DFT results

When Au on C's site in C (Fd-3m) (charge +1, spin 1, about C3v symmetry, nucleus: C with 3 C at 1.49 to 1.51 Å and 1 Au at 1.90 Å, 1.9 Å from the atom with the most spin, mean of 3 alike) is calculated with r2SCAN on HSE06 geometries (remark: in a test radical the isotropic part was over 25% off the all-electron value), the isotropic ¹³C hyperfine coupling a is 35.5 MHz and the axial ¹³C hyperfine coupling b (A∥ = a + 2b) is 21.9 MHz. When Pd on Si's site in 4H-SiC (P63mc) (4H polytype, charge +1, spin 1/2, on the hexagonal site of Si, about C3v symmetry, nucleus: C with 3 Si at 1.88 to 1.90 Å and 1 Pd at 2.02 Å, 3.38 Å from the atom with the most spin, mean of 3 alike) is calculated with DFT-HSE06, the isotropic ¹³C hyperfine coupling a is 3.39 MHz, the axial ¹³C hyperfine coupling b (A∥ = a + 2b) is 5.73 MHz, the net spin on the atom (in its Voronoi cell) is 0.051 electrons, the net s spin on the atom (in its PAW sphere) is 0.002 electrons and the net p spin on the atom (in its PAW sphere) is 0.023 electrons.